PET-OMat-S (machine-learned potential) predicts that GaAlS2 (Pnma) has a compression modulus of 22 GPa.
MACE-MPA-0 (machine-learned potential) predicts that HfNb3Si2C6 (P3m1) has a compression modulus of 137 GPa.
GGA-PBEsol predicts that Y2ScInN4 (Cmmm) has a compression modulus of 177 GPa.
PET-MAD-S 1.6 (machine-learned potential) predicts that Na2YBiTe3Se (Pm) has a compression modulus of 30 GPa.
MACE-MPA-0 (machine-learned potential) predicts that W2Mn3CoGa2 (I4mm) has a compression modulus of 155 GPa.
SevenNet-l3i5 (machine-learned potential) predicts that Mg2Ta2O7 (Fd-3m) has a compression modulus of 149 GPa.
PET-OMAD-S (machine-learned potential) predicts that Ta2GaGe (R3m) has a compression modulus of 171 GPa.
MACE-MPA-0 (machine-learned potential) gives Ba2IrZnO6 (Fm-3m) (remark: not the ground state) a compression modulus of 114 GPa.
GGA-PBEsol gives Mo4GaGe (P4/mmm) a compression modulus of 224 GPa.
MACE-MPA-0 (machine-learned potential) gives In2ZnZrN4 (Pm) a compression modulus of 115 GPa.
vdW-DF predicts that Rh2Ga2Sn (P-3m1) has a compression modulus of 97 GPa.
SevenNet-l3i5 (machine-learned potential) gives Ba2ScZrO6 (Fm-3m) a compression modulus of 132 GPa.
PET-OMAD-S (machine-learned potential) gives SbInSe2 (Cm) a compression modulus of 38 GPa.
PET-OMAD-S (machine-learned potential) predicts that CdGa4Bi4Se (R3m) has a compression modulus of 42 GPa.
PET-OMAD-S (machine-learned potential) gives Sc2InYN4 (R-3m) a compression modulus of 177 GPa.
PET-OMat-S (machine-learned potential) predicts that BaPtGaSn2 (I4mm) has a compression modulus of 58 GPa.
PET-OMat-S (machine-learned potential) gives Ni2Ga2Sn (P-3m1) a compression modulus of 106 GPa.
GGA-PBEsol predicts that ordered GeS0.8Se0.2 (R-3m) has a compression modulus of 71 GPa.
GGA-PBEsol gives ZrNb3C4 (Pmmm) a compression modulus of 298 GPa.
PET-OMat-S (machine-learned potential) gives Ir2CoNi (I-4m2) a compression modulus of 239 GPa.
PET-OMat-S (machine-learned potential) gives Cu2GaAlSe3S (P1) a compression modulus of 66 GPa.
GGA-PBEsol gives AgMg3Zn2 (Amm2) a compression modulus of 59 GPa.
GGA-PBEsol predicts that GaAl2PN2 (P3m1) has a compression modulus of 129 GPa.
PET-OMat-S (machine-learned potential) gives Al2B2N2SbAs (Cm) a compression modulus of 118 GPa.
HSE gives Rh3CuIn4 (P4/mmm) a compression modulus of 144 GPa.
MACE-MPA-0 (machine-learned potential) gives MgCd2ZnO4 (Cm) a compression modulus of 103 GPa.
PET-MAD-S 1.6 (machine-learned potential) gives Hf3TiRh2 (P4/mmm) a compression modulus of 127 GPa.
rVV10 predicts that Hf3S3Se2Te (P3m1) has a compression modulus of 36 GPa.
GGA-PBEsol gives YCo2B2 (Fddd) a compression modulus of 188 GPa.
GGA-PBEsol gives Ti2RhPtGa2 (P-6m2) a compression modulus of 179 GPa.
PET-OMAD-S (machine-learned potential) predicts that ordered CuS0.5Te0.5 (R3m) has a compression modulus of 75 GPa.
PET-OMat-S (machine-learned potential) predicts that Ti3MoGe2 (P-3m1) has a compression modulus of 154 GPa.